Computed values

[transition-state theory on rev-vdW-DF2//r2SCAN+rVV10 (no better than guessing on published processes)] bare W(110) versus amorphous Si3N4 with 4.3 NH2 and 4.3 NH per nm², initial uptake of tetrakis(dimethylamido)hafnium after the inhibitor benzaldehyde (100 Pa; a full layer wherever it stays), precursor at 10 Pa (remark: this method missed its lab check on sticking probabilities; first steps on ideal surfaces, not a film's selectivity; one patch of a glass that a learned potential made; the slab has a lower form; this approach missed its lab check on selectivity; uptake on W(110) may be too high): log10 of the uptake rate ratio of W(110) to Si3N4 at 150 °C = -4.3, log10 of the uptake rate ratio of W(110) to Si3N4 at 250 °C = -3.5, log10 of the uptake rate ratio of W(110) to Si3N4 at 350 °C = -2.9
[r2SCAN] polar Pca2₁ phase of HfO2 with 3.12 cat.% Ca and compensating vacancies on 1.56% of O sites, (111) film at +3% biaxial strain, one quasi-random Hf31CaO63 cell, uniform polarization reversal with the polar and spacer layers swapping roles (remark: not checked against measurements; another path to the same state is lower): ΔEsw (switching barrier) = 29.3 meV per formula unit
[HSE06 ΔSCF on r2SCAN+rVV10 geometries] chlorine-passivated Si(100)-2×1 surface with a single Cl on every dimer atom, surface Si atom (bonded to 3 Si, and to C of the adsorbate; 1.8 Å below the adsorbate-free surface's top heavy atom) beside intact adsorbed 1,3-dimethylimidazol-2-ylidene, coverage 0.85 per nm² (remark: a bond of the surface opens): BE(Si 2p3/2) relative to E_vac of the surface prior to adsorption (single-line experimental calibration) = 105.76 eV, Si 2p3/2 chemical shift referenced to the substrate's own Si 2p3/2 line = 0.69 eV
[r2SCAN+rVV10//rev-vdW-DF2] the reaction Mo(NH)I* + H* → Mo(NH)* + HI* on Mo/N-terminated β-Mo2N(001) (remark: this method puts whole depositions too far uphill; the program warned about an electronic state): reaction energy E_rxn, non-interacting separate adsorbates = 2.86 eV
[r2SCAN with semicore states] InGaZnO4 (amorphous, low density, 5.24 g/cm³), O atom (bonded to 3 In at 2.12 to 2.15 Å), defect-free, quenched sample 8 (remark: such values missed their lab check; a learned potential made the glass; the sign means little, as η is near 1): ¹⁷O quadrupole coupling C_Q (eQV_zz/h) = 2.26 MHz
[a mean-field microkinetic model on rev-vdW-DF2 (worse than guessing on published processes)] plasma-free, thermal ALD of MnP-type RhSi on its own Si-terminated (011) face (indexed with b < a < c), dosing CpRh(η2-C2H4)2 before SiH2Cl2, doses: 10 Pa for 2 s then 100 Pa for 10 s, with 5 s purges (remark: this model missed its lab check; the model has no sink for the precursor's carbon, so any that stays limits growth; some by-products' volatility is assumed; no growth of RhSi, with solid C favoured; that may be false, as this functional puts deposition too far uphill): net per-cycle Rh growth at 100 °C = 0.00 atoms/nm², net per-cycle Si growth at 100 °C = 0.00 atoms/nm², net per-cycle Rh growth at 200 °C = 0.00 atoms/nm², net per-cycle Si growth at 200 °C = 0.00 atoms/nm²
[rev-vdW-DF2//r2SCAN+rVV10] AlMe adsorbed on α-cristobalite SiO2(101) with 4.9 single silanols per nm², coverage 0.61 per nm², intact (remark: the same calculation in r2SCAN+rVV10 missed its lab check): adsorption energy, defined as E(adsorbate/surface) − E(surface) − E(free adsorbate) = -0.72 eV
[HSE06 on r2SCAN+rVV10 geometries] Pca2₁ Hf0.5Zr0.5O2:N (3.12% anion-site substitution, 1.56% of O sites vacant for charge compensation), stress-free, one quasi-random Hf16Zr16O61N2 cell, uniform polarization reversal with the polar and spacer layers swapping roles (remark: not checked against measurements): ΔEsw (switching barrier) = 62.7 meV per formula unit
[HSE06-D3(BJ) on r2SCAN+rVV10 geometries] bilayer 1T-PtS2 with antiparallel AbC–CbA stacking order, under a vertical pressure of 8 GPa, sites lettered from the bottom, anions in capitals (remark: not checked against measurements; sensitive to the layer spacing, which this method didn't relax): enthalpy relative to the AbC AcB stacking configuration = 597.57 meV per unit cell
[one-shot HSE06 on r2SCAN+rVV10 orbitals and geometries] slab model of the tetragonal HfO2 (001) surface (P42/nmc, free-standing, 8 cation layers), indexed on a 3.6 × 3.6 × 5.2 Å cell, in-plane lattice relaxed, with areas as cut, bare (remark: not checked against measurements; the film left that phase as it relaxed, and what it became depends on the search): slab energy in excess of the bulk crystal divided by the total area of both surfaces = 0.769 J m⁻², energy above the bulk monoclinic (P21/c) polymorph = 308.0 meV per cation
[CCSD(T)//PBE0-D3(BJ)] gas-phase reaction NbCl5(NHMe2) → NbCl5 + HNMe2 (remark: not checked against measurements): enthalpy of bond dissociation at 298 K = 124.8 kJ/mol
[PBE0-D3(BJ)] gaseous MoO2Et2: dipole moment = 4.10 D, HOMO eigenvalue = -7.96 eV, theoretical HOMO-LUMO energy gap = 5.48 eV, ZPE = 354.0 kJ/mol, standard-state entropy at 298 K = 421 J/(mol K), strongest IR band position (harmonic) = 1019 cm-1
[LDA] polar Pca2₁ phase of Hf0.5Zr0.5O2 with 3.12 cat.% Ba and compensating vacancies on 1.56% of O sites, (111) film at +1% biaxial strain, one quasi-random Zr16Hf15BaO63 cell, single domain, axis 1 the long one and 3 along the polarization as counted from fluorite (remark: not checked against measurements): elastic stiffness C44 = 86 GPa, elastic stiffness C55 = 84 GPa, elastic stiffness C66 = 116 GPa
[r2SCAN on r2SCAN+rVV10 geometries] bare TiSi2 (001) substrate (C54 phase), surface Ti atom (bonded to H and 8 Si; level with the adsorbate-free surface's top heavy atom) beside intact adsorbed SiHMe3, coverage 0.64 per nm² (remark: the thin slab distorts; the surface is metastable, as it has a lower form; at best metastable, as a reacted form is lower): Bader charge on Ti in the ground state = 1.25 e, Bader charge of Ti with the core hole (hole charge included) = 0.84 e
[r2SCAN] zinc-blende SiGe in F-43m, H migration by the interstitial mechanism, an ordered alloy, path: the lowest for long-range travel, charge -1 (remark: not checked against measurements): diffusion barrier = 0.86 eV, volume of migration, defined as +∂Em/∂p = -0.3 Å^3, ∂Em/∂ε_biax in the (001) plane, tensile strain positive = 2 meV/%, smallest signed change in migration barrier per unit tensile strain over all orientations, uniaxial stress along [110] = -26 meV/%, largest (most positive) strain coefficient of the migration energy among orientations, under uniaxial tension along [110] = 28 meV/%
[r2SCAN on r2SCAN+rVV10 geometries] amorphous SiO2 with one OH group per six Si atoms (Si36O75H6 model), reaction Si-O + HF → Si-F + H-O of one molecule with one Si-O bond, lowest found in a search over such bonds (remark: barely checked against measurements; the glass is a bond-switching model; probably about 0.2 eV too low, to judge by coupled cluster on molecules; the attacked bond doesn't fully break): E(TS) − E(free molecule) − E(empty glass) = 0.58 eV
[LAK on r2SCAN geometries] heavily oxygen-doped GaN (P63mc, 6.25% of the nitrogen replaced, 2.7×10²¹ dopant atoms/cm³), periodic array of neutral dopants, at the undoped r2SCAN lattice, no spin-orbit coupling (remark: not checked against measurements): energy shift of the top of the valence band on doping, with the cores of the host atoms lined up = -0.095 eV, Bloch character retained by the valence band edge = 90 %, projection of the VBM state onto O = 0.7 %, doping-induced conduction band edge shift (aligned at the host cores) = -0.443 eV, conduction-band-edge spectral weight after doping = 90 %, oxygen character of the conduction band edge = 5.7 %
[r2SCAN+rVV10 on rescaled rev-vdW-DF2 geometries] substitutional W on one Al site 4.0 Å below the Al-terminated Al3Ti(110) surface (remark: the same calculation in rev-vdW-DF2 missed its lab check on pure metals): substitutional formation energy E_form (W supplied by solid tungsten, Al removed to solid aluminum) = 1.16 eV
[r2SCAN] Lu5Au2Te2 in Cmce, r2SCAN structure, axes b < c < a (remark: without dispersion, so weakly bound layers or chains may lie too far apart): ballistic-limit conductance per cross-sectional area, current crossing the (111) plane = 0.229 ×10¹⁵ S/m²
[PBEsol] polar orthorhombic HfO2 (S.G. 29, Pca21), 1.56% O site vacancies, uncompensated, (001) film at -2% biaxial strain, Hf32O63 cell, uniform polarization reversal with oxygen crossing the cation planes, through Pbcm (remark: not checked against measurements): ΔEsw (switching barrier) = 137.2 meV per formula unit, end-point energy difference of the switching path (final minus initial) at fixed dopant arrangement = 0.1 meV per formula unit, Ps along c (ΔP/2) = 66.4 μC cm⁻²
[optB88-vdW//rev-vdW-DF2] reaction Ti(CH3CH(CH3)O)(NH3)* → Ti(CH3CH(CH3)O)(NH2)* + H* on N/Ti-terminated TiN(100) (remark: the same calculation in rev-vdW-DF2 missed its lab check; the barrier may be too low, as DFT didn't follow the whole path): reaction barrier measured from the adsorbed reactant = 0.38 eV
[rev-vdW-DF2] surface reaction MoH2(ads) + H(ads) → MoH(ads) + H2(ads) on Mo(110) (remark: this method missed its lab check; only an estimate, as no saddle converged): activation energy relative to the separately adsorbed reactants = 1.20 eV
[HSE06] diruthenium phosphide in Pnma, r2SCAN structure, axes b < a < c: ballistic-limit conductance per cross-sectional area, current crossing the (111) plane = 0.251 ×10¹⁵ S/m²
[LAK on r2SCAN geometries] a-InZnO (In:Zn = 1:2), H atom (neighbours Zn at 1.78 Å (which has 3 O), In at 1.93 Å (4 O), In at 2.17 Å (5 O); nearest O at 2.75 and 2.77 Å) at an O vacancy holding two H (charge 0; as two H on metals; the missing O was bonded to 2 In and 2 Zn; nearest metals Zn at 1.9 Å, In at 2.1 Å, In at 2.2 Å, Zn at 3.0 Å and Zn at 3.3 Å) (remark: such values missed their lab check, which had only other elements; a learned potential made the glass): ²H QCC (C_Q) = 0.043 MHz, EFG asymmetry parameter η = 0.85